Calculated properties

Crystal, Theory, Remark, Energy barrier measured from the isolated adsorbed reactants [eV]
the reaction HCOOH* + Cl* → HCOO* + HCl* on Ru(0001), rev-vdW-DF2, this method missed its lab check, 0.95
surface step MoF* + H* → Mo* + HF* on a Mo(110) surface, r2SCAN+rVV10//rev-vdW-DF2, "the same calculation in rev-vdW-DF2 missed its lab check; the saddle is only one stage's, and another may be higher; DFT didn't follow the whole path", 2.04